formula & symmetry & theory & lowest optical-branch frequency at the BZ center (negative for an imaginary mode) [cm^-1] \\
\hline
Sc4Ni2ZnGa & R-3m & PET-OMat-S (machine-learned potential) & 55.89 \\
Nb2MoSe6 & C2/m & rVV10 & 59.00 \\
IrNiO$_{4}$ & I4$_{1}$md & PBEsol & 83.04 \\
Gd2ZrO5 & Cmcm & rigid-ion Morse (force field) & 63.16 \\
Ti2Au2C & R-3m & PET-OMAD-S (machine-learned potential) & 51.66 \\
Sn3S4Se2 & C2/m & PET-MAD-S 1.6+D3(BJ) (machine-learned potential) & 51.13 \\
CoGaNiTi & F$\bar{4}$3m & PBEsol & 152.9 \\
TiW$_{8}$ & I4/mmm & PET-OMAD-S (machine-learned potential) & 112.0 \\
AgPd$_{5}$Sc$_{4}$ & P4/mmm & PET-OMat-S (machine-learned potential) & 48.69 \\
GaSb$_{3}$SnZn & Imm2 & PBEsol & 37.52 \\
GaTeY$_{2}$ & Cmcm & PET-OMat-S (machine-learned potential) & 52.19 \\
Ag$_{4}$BaMg$_{2}$Zn & R$\bar{3}$m & PET-OMAD-S (machine-learned potential) & 41.13 \\
Cu$_{7}$Ga$_{2}$Zn$_{2}$ & Imm2 & PBEsol & -34.93 \\
PdY$_{3}$Zn$_{2}$ & P4/mmm & MACE-MPA-0 (machine-learned potential) & 61.30 \\
FrLiPo$_{2}$Zn & I$\bar{4}$m2 & PET-MAD-S 1.6 (machine-learned potential) & 38.64 \\
GeSbTa & P4/nmm & PBEsol & 77.19 \\
CdHg3Se2Te2 & R3m & PBEsol & 18.22 \\
TiSiO4 & P-421m & SevenNet-0 (machine-learned potential) & 157.8 \\
Hf$_{2}$MoPtSi$_{2}$ & Pmn2$_{1}$ & PET-MAD-S 1.6 (machine-learned potential) & 92.01 \\
Ni$_{4}$Pd & C2/m & SevenNet-l3i5 (machine-learned potential) & 113.0 \\
Fe3Ni5 & R3m & EAM (force field) & 54.71 \\
BaGe$_{2}$Ni & R$\bar{3}$m & PBEsol & 96.58 \\
KO$_{3}$Ru & R$\bar{3}$m & SevenNet-l3i5 (machine-learned potential) & -169.6 \\
L12 AgCu$_{3}$ & Pm$\bar{3}$m & MACE-MPA-0 (machine-learned potential) & 117.3 \\